Within r²SCAN, the random-alloy phase of Al0.867Ru0.133As [F-43m, No. 216] is found to have a mean first-shell distance R for Al–As pairs of 2.46 Å and a mean first-shell distance R for Ru–As pairs of 2.38 Å.
Within r2SCAN with HSE06 band edges, In incorporated on the Li sublattice (InLi) in rhombohedral lithium metaniobate [R3c, No. 161] (remark: further charges may be stable) is found to have a charge-state transition level (+2/+1) referenced to the VBM of 4.43 eV and a charge-state transition level (+2/+1) under the CBM of 0.60 eV.
La incorporated on the Ca sublattice (LaCa) in langasite-type Ca3Al3NbSi2O14 was studied in r2SCAN with HSE06 band edges (remark: further charges may be stable), where its charge-state transition level (+1/0) referenced to the VBM equals 4.23 eV and its charge-state transition level (+1/0) under the CBM equals 1.37 eV.
The (010) surface of Mn4Al11 [P-1] (ending in half a plane of Al over Al and Mn) was studied in r²SCAN, where its surface relaxation Δz of the outer Al atoms (relative to the slab center, outward positive) equals -0.14 Å.